Simulation summary

In2Sb2S3Se3 (R3m), ε_biax = -2% in the (0001) plane / HSE06+D3(BJ) / theoretical smallest direct gap 1.357 eV / energy relative to the unstrained cell 7.451 meV/atom / mean in-plane stress, positive in tension -2.579 GPa
HgZn3STe3 (R3m) / OFR2 / volume 27 Å³/atom
Sc3In3GaN7 (R3m), ε_biax = -1% in the (0001) plane / r²SCAN / lattice constant a 3.176 Å / lattice constant c 55.06 Å / density 6.704 g/cm³ / mean distance to the nearest neighbour 2.237 Å / shortest distance from Ga to its first shell of neighbours 2.172 Å / longest distance from Ga to its first shell of neighbours 2.174 Å
Mg2C (Fm-3m), +1.5% biaxial strain in the (001) plane / HSE06 (remark: without LO-TO splitting) / top optical phonon 395 cm-1